Computed values

r2SCAN's bands and phonons, by Fröhlich's formula predicts that K<sub>2</sub>Se<sub>3</sub> (potassium triselenide) (space group Cmc2<sub>1</sub>, no. 36) has a Fröhlich coupling α of the more strongly coupled carrier, with r2SCAN's phonons of 2.3.